Simulation summary

Cu3InAlBi3 [P4/nmm, #129] / r2SCAN+rVV10 / magnetic moment: 0.00 μB/atom